DFT results

formula, system, theory, remark, result
"transfer of one hydrogen atom from HCOOH* to the surface, leaving COOH*, on Mo(110) initially covered with 2.3 Cp rings/nm²", periodic surface cell of 1.75 square nanometres, harmonic transition-state theory on r²SCAN+rVV10//rev-vdW-DF2, the same calculation in rev-vdW-DF2 missed its lab check on clean surfaces' barriers, "log10 of the forward rate constant in s⁻¹ at 200 °C 10.8; log10 of the forward rate constant in s⁻¹ at 300 °C 11.2; log10 of the forward rate constant in s⁻¹ at 400 °C 11.5; log10 of the site-normalized backward rate constant in s⁻¹ at unit coverages, 300 °C 4.5"
cyclo[C(CH2)CHCHCHCH]* + O* → cyclo[C(CH)CHCHCHCH]* + OH* on Rh(211), -, harmonic transition-state theory on rev-vdW-DF2, this method missed its lab check on barriers, "log10 k_fwd (s⁻¹ per site, unit coverages) at 200 °C 1.3; log10 k_fwd (s⁻¹ per site, unit coverages) at 300 °C 3.3; log10 k_fwd (s⁻¹ per site, unit coverages) at 400 °C 4.8; log10 of the site-normalized backward rate constant in s⁻¹ at unit coverages, 300 °C 4.7"